DFT results

monoclinic CaGeSe2 in Pm, no. 6 | PBEsol, at 300 K with vibrations | V(300 K) from PBEsol including phonons: 24.50 Å³/atom
tetragonal Bi2Ca2Sr2O in I4/mmm, no. 139 | r2SCAN | formation energy: -1.78 eV/atom
tetragonal SnIn2ZnP4 in I-42m, no. 121, temperature: 300, mass of: In, mass: 69.7 | Boltzmann equation in r²SCAN, with In's mass set to 69.7 | share of κ_lat due to interband phonon tunnelling at 300 K (r2SCAN, Boltzmann equation, mass substitution on one element): 0.24 % | four-phonon contribution to the total scattering rate of heat-carrying phonons at 300 K with one element's mass modified (BTE, r2SCAN): 17.6 % | mean free path above which phonons carry half of the heat at 300 K (Boltzmann transport equation, r²SCAN, altered mass for one element): 461.9 nm | r2SCAN phonon thermal conductivity in the a direction at 300 K from Boltzmann transport theory with one element's mass artificially altered: 38.24 W/m·K | κL along b at 300 K (r2SCAN, phonon BTE, modified mass for one element): 38.24 W/m·K | c-axis lattice thermal conductivity at 300 K from the Boltzmann transport equation in r2SCAN with the atomic mass of one element altered: 38.92 W/m·K
LaPdO3 in Pnma | r2SCAN | density: 7.49 g/cm³ | ΔE vs. competing phases: 41 meV/atom | cohesive energy: 5.46 eV/atom | density of states at the Fermi energy: 0.33 per eV per atom
tetragonal ReLa2O5 in I4/m, no. 87 | r²SCAN+rVV10 | incompressibility: 149 GPa
CaZr3O in Cmcm | r2SCAN | shear modulus: 43 GPa | elastic modulus: 108 GPa
B20 RuGe in P213, no. 198 | r2SCAN | incompressibility: 187 GPa
tetragonal Ga7PdCa2 in P-4m2, no. 115 | PBEsol | atomic volume: 19.0 Å³/atom
monoclinic Nb3K2Cl9 in C2/m, no. 12 | r²SCAN+rVV10 | density: 3.23 g/cm³ | ΔE vs. competing phases: -33 meV/atom | cohesive energy: 4.26 eV/atom
monoclinic CaGe4O9 in C2, no. 5 | full matrix elements in PBEsol, on HSE06's bands | electron mobility calculated with full electron–phonon matrix elements: 80 cm2/V·s
Hg3GeO4 in P1 | r2SCAN | net spin moment: 0.00 μ_B/atom
rhombohedral In3Se4 in R-3m, no. 166 | r²SCAN+rVV10 | density: 6.20 g/cm³ | ΔE vs. competing phases: 12 meV/atom | cohesive energy: 3.32 eV/atom | density of states at the Fermi energy: 0.14 per eV per atom
orthorhombic Ge2N3H in Cmc21, no. 36 | r2SCAN | density: 4.51 g/cm³ | ΔE vs. competing phases: -8 meV/atom | cohesive energy: 4.29 eV/atom
La2Ga2Si3 in C2/m | r2SCAN | atomic volume: 22.9 Å³/atom
tetragonal RuSrO4 in I41/a, no. 88 | r2SCAN | incompressibility: 73 GPa
Sr3Al3TaSi2O14 in P321 | HSE06 | formation energy: -3.17 eV/atom
CuAu-type In0.5Ga0.5As | r²SCAN with spin-orbit coupling | r²SCAN linear spin-splitting constant α_CBM: 0.07 eV Å | relative weight of the Rashba component in the r2SCAN conduction-band-edge spin texture: 0.00 % | r²SCAN single-axis weight of the spin polarisation at the bottom of the conduction band: 50 % | overall uniaxial spin fraction at the conduction band minimum in r²SCAN: 50 % | valley splitting energy at the top of the valence band with the r2SCAN meta-GGA: 0.000 meV
tetragonal Co4La8Sr in I4/m, no. 87 | r²SCAN, from the optical spectrum | intraband plasma energy ħω_p: 2.22 eV
rhombohedral In3Te2 in R-3m, no. 166 | r²SCAN, with independent particles | film extinction coefficient at 193 nm: 1.96 | film refractive index at 193 nm: 1.08
Ti2N2F in I4/mmm | r2SCAN | calculated VBM–CBM gap: 0.00 eV
Mg7Ga4 in P-6m2 | r2SCAN | incompressibility: 52 GPa
tetragonal ordered Mg0.4Hg0.2Zn0.4Se in I-4m2, no. 119 | HSE06 | calculated Eg (direct): 1.92 eV
orthorhombic barium zinc fluoride (BaZnF4) in Cmc21, no. 36 | r²SCAN+rVV10 | net spin moment: 0.00 μ_B/atom
tetragonal Al2GeSe(102) slab in I-42d, no. 122 | r2SCAN | surface formation energy: 0.78 J/m²